{"compound": "TiN(100) (clean surface)", "system": "reaction Mo(CO)6 → Mo(CO)5* + CO* at a full inhibitor layer of ethanol (bound by EtOH → C2H5O* + ½ H2; 6.7 per nm²), less one molecule per cell,, 1.78 nm² cell", "method": "optB88-vdW//r2SCAN+rVV10", "remark": "not checked against measurements", "apparent activation energy relative to the separated reactants [eV]": 0.81, "transition-state energy relative to the adsorbed state [eV]": 1.52, "shift of the transition-state energy by the inhibitor, inhibited less uninhibited surface, each at its best site [eV]": 1.63}
{"compound": "hydroxylated monoclinic HfO2(-111), with 2.3 terminal OH and 2.3 bridging OH per nm²", "system": "reaction MoO2Cl2 → MoO2Cl* + Cl* at a full inhibitor layer of butanethiol (bound by BuSH + OH* → C4H9S* + H2O; 3.8 per nm²), 1.31 nm² cell", "method": "ωB97M-V//r2SCAN+rVV10", "remark": "not checked against measurements; the top may be a constrained point on the way into the layer; the top of the way in, as none of the reaction's own was located", "apparent activation energy relative to the separated reactants [eV]": -0.44}
{"compound": "bare W(110)", "system": "reaction Hf(MeCp)2Me(OMe) → Hf(MeCp)2(OMe)* + Me* (Hf(MeCp)2Me(OMe) = methoxo(methyl)bis(methylcyclopentadienyl)hafnium) at a full inhibitor layer of aniline (bound by aniline → C6H6N* + ½ H2; 2.7 per nm²), 1.48 nm² cell", "method": "optB88-vdW//r2SCAN+rVV10", "remark": "not checked against measurements; from a constrained structure, not a true saddle; its electronic state is in doubt", "apparent activation energy relative to the separated reactants [eV]": 2.10, "transition-state energy relative to the adsorbed state [eV]": 3.28, "shift of the transition-state energy by the inhibitor, inhibited less uninhibited surface, each at its best site [eV]": 4.51}
{"compound": "amorphous SiO2 with 4.1 OH/nm²", "system": "reaction O-H* + Ru(tmm)(CO)3 → O-Ru(CO)3(tmm·H)* (Ru(tmm)(CO)3 = tricarbonyl(trimethylenemethane)ruthenium) at a full inhibitor layer of (dimethylamino)dimethyl(octyl)silane (bound by SiMe2(nOct)(NMe2) + H* → SiC10H23* + C2H7N; 2.8 per nm²), less one molecule per cell,, 1.45 nm² cell", "method": "r2SCAN+rVV10", "remark": "not checked against measurements; one patch of a glass that a learned potential made; the reference layer relaxed to a lower form; the slab has a lower form", "apparent activation energy relative to the separated reactants [eV]": 0.98, "transition-state energy relative to the adsorbed state [eV]": 1.69, "shift of the transition-state energy by the inhibitor, inhibited less uninhibited surface, each at its best site [eV]": 0.81, "ΔEr for forming the adsorbed products from the non-interacting reactants [eV]": -0.39}
{"compound": "clean (0001) facet of Ru", "system": "reaction SiH2(NEt2)2 → SiH(NEt2)2* + H* (SiH2(NEt2)2 = bis(diethylamino)silane) at a full inhibitor layer of butanethiol (bound by BuSH → C4H9S* + ½ H2; 5.7 per nm²), 1.57 nm² cell", "method": "r2SCAN+rVV10", "remark": "not checked against measurements; a surface atom is drawn up, over an unknown barrier; from a constrained structure, not a true saddle; the inhibitors move aside, over an unknown barrier", "apparent activation energy relative to the separated reactants [eV]": 5.34, "transition-state energy relative to the adsorbed state [eV]": 5.94}
{"compound": "clean (111) facet of Cu", "system": "reaction [C6H6N]* + RuCpEt(CO)2 → Et* + [C6H6N]Ru(C5H5)(CO)2 (RuCpEt(CO)2 = dicarbonyl(cyclopentadienyl)(ethyl)ruthenium) at a full inhibitor layer of aniline (bound by aniline → C6H6N* + ½ H2; 5.4 per nm²), less one molecule per cell,, 1.48 nm² cell", "method": "optB88-vdW//r2SCAN+rVV10", "remark": "not checked against measurements; a lower path may exist; a surface atom is drawn up, over an unknown barrier; from a constrained structure, not a true saddle", "apparent activation energy relative to the separated reactants [eV]": 3.11, "transition-state energy relative to the adsorbed state [eV]": 3.85}